crystal, symmetry, system, functional, result
Ta5Ag3, C2/m, under biaxial strain of -0.8% in the (010) plane, TPSS, N(E) within ~0.2 eV of EF 0.855 states/eV per atom
Sc4O, Cmce, -, r2SCAN meta-GGA, N(E) within ~0.2 eV of EF 1.585 states/eV per atom
V8Cr, I4/mmm, -, DFT (PBEsol), N(E) within ~0.2 eV of EF 1.580 states/eV per atom; arithmetic mean of the Voigt and Reuss shear moduli 36.79 GPa; Hill-averaged Young's modulus 104.1 GPa; second-order elastic constant C11 317.8 GPa; second-order elastic constant C12 151.2 GPa; second-order elastic constant C13 145.6 GPa
Ta2P3, C2/m, -, r²SCAN+rVV10, N(E) within ~0.2 eV of EF 0.456 states/eV per atom
PtInSi, P4/nmm, -, r2SCAN meta-GGA, N(E) within ~0.2 eV of EF 0.294 states/eV per atom
Zr2NbSi2, P4/mbm, -3.6% uniaxial strain along [110], WC, N(E) within ~0.2 eV of EF 0.429 states/eV per atom
Cd5Cu, Cmmm, under 2 GPa pressure, r2SCAN meta-GGA, N(E) within ~0.2 eV of EF 0.333 states/eV per atom
Ag2CuSiSe4, I-42m, -, DFT (PBEsol), N(E) within ~0.2 eV of EF 0.603 states/eV per atom; arithmetic mean of the Voigt and Reuss shear moduli 11.89 GPa; Hill-averaged Young's modulus 33.70 GPa; second-order elastic constant C11 70.15 GPa; second-order elastic constant C12 60.18 GPa; second-order elastic constant C13 67.38 GPa
MnPt3Co2, Pmm2, -, optB88-vdW, N(E) within ~0.2 eV of EF 1.234 states/eV per atom; spin polarization near the Fermi level -22.81 %; max. atomic spin moment ms 3.109 Bohr magnetons
AgCu5Sn2, Pmm2, -, mBEEF, N(E) within ~0.2 eV of EF 0.241 states/eV per atom
Hf2C3, Cmcm, -, DFT (PBEsol), N(E) within ~0.2 eV of EF 0.188 states/eV per atom
HfTaSe4, P-3m1, under biaxial strain of +1.5% in the (0001) plane, r²SCAN+D3(BJ), "N(E) within ~0.2 eV of EF 0.405 states/eV per atom; strain energy per atom 4.765 meV per atom; average in-plane normal stress (+ tensile, − compressive) 2.232 GPa"
Ti2Ag, I4/mmm, uniaxially strained by -0.75% along [001], r²SCAN+D3(BJ), "N(E) within ~0.2 eV of EF 0.553 states/eV per atom; average vF 3.848 10⁵ m/s; strain energy per atom 0.001 meV per atom; uniaxial stress (+ tensile, − compressive) -0.405 GPa"
hcp copper, -, under biaxial strain of +1.5% in the (0001) plane, DFT (PBEsol), "N(E) within ~0.2 eV of EF 0.324 states/eV per atom; average vF 9.567 10⁵ m/s; strain energy per atom 4.567 meV per atom; average in-plane normal stress (+ tensile, − compressive) 4.507 GPa"
Nb4W5, I4/mmm, "+3.6% strain along the [110] axis, no transverse cell relaxation", vdW-DF2, N(E) within ~0.2 eV of EF 0.604 states/eV per atom
Ni7Pd2, P-31m, -, WC, N(E) within ~0.2 eV of EF 1.687 states/eV per atom; spin polarization near the Fermi level -78.94 %; max. atomic spin moment ms 0.727 Bohr magnetons